First-principles data

With HSE, we obtain for the Ta–N complex (Ta_Hf–N_O) in baddeleyite-type hafnium(IV) oxide (charge -1, spin 1/2, on the O site with 4 Hf at a mean 2.20 Å, about C1 symmetry, nucleus: Hf with 7 O at 2.05 to 2.24 Å, 3.44 Å from the atom with the most spin) (remark: hardly checked against measurements for such a metal; the isotropic part lacks core polarization) an isotropic hyperfine coupling constant of ¹⁷⁷Hf of 19.2 MHz and a ¹⁷⁷Hf anisotropic hyperfine parameter b (A∥ = a + 2b) of -0.39 MHz.